| Crystal | Space group | Case | Method | Remark | Bond distance r_Hf–O (bond with the largest elongation, ε_tensile = 12.8%) [angstrom] |
|---|---|---|---|---|---|
| hafnia (HfO₂) | P2₁/c, monoclinic | baddeleyite cell with a < b < c and β = 100°, uniaxially strained normal to the (100) plane at fixed in-plane lattice parameters | r2SCAN meta-GGA | past the peak, where the crystal may have given way; past the first instability in r2SCAN | 3.442 |